Calculated properties

the reaction H2* + I* → HI* + H* on Al-terminated Al3Ta(110) precovered with 6.5 I per nm² (slab cell with a surface area of 1.4 nm²) was studied in RPBE//rev-vdW-DF2 (remark: the layer rearranges into a higher form than its reference, and a lower one may exist; an adsorbed state may be short-lived; the layer has a lower arrangement that the search missed; only an estimate, as no saddle converged), where its activation energy relative to the separately adsorbed reactants equals 1.12 eV.
Within r2SCAN+rVV10//rev-vdW-DF2, the reaction Ru(Me-amd)2(CO)2* + O* → Ru(Me-amd)2(CO)* + CO2* on Ru(10-15) precovered with 5.9 O per nm² (1.69 nm² cell, Me-amd: N,N'-dimethylacetamidinate) (remark: the same calculation in rev-vdW-DF2 missed its lab check on clean surfaces' barriers; the layer rearranges into a higher form than its reference, and a lower one may exist; the search may have missed a lower arrangement of the layer; the barrier may be too low, as DFT didn't follow the whole path; DFT didn't follow the whole path) is found to have an activation energy relative to the separately adsorbed reactants of 1.70 eV.
the reaction Mo(CH2CHCH2)Cp(CO)2* + O* → Mo(CH2CHCH2)(CO)2* + cyclo[CH(O)CHCHCHCH]* on Mo(110) precovered with 9.1 O per nm² (slab cell with a surface area of 1.75 nm²) was studied in RPBE//rev-vdW-DF2 (remark: the layer rearranges into a higher form than its reference, and a lower one may exist; the barrier may be too low, as DFT didn't follow the whole path; only an estimate, as no saddle converged), where its activation energy relative to the separately adsorbed reactants equals 3.66 eV.
the reaction Si2H6* + Br* → SiH3SiH2* + HBr* on Si-terminated HfSi(210) (axes b < c < a) was studied in optB88-vdW//rev-vdW-DF2 (remark: the same calculation in rev-vdW-DF2 missed its lab check; an adsorbate has partly split), where its activation energy relative to the separately adsorbed reactants equals 1.83 eV.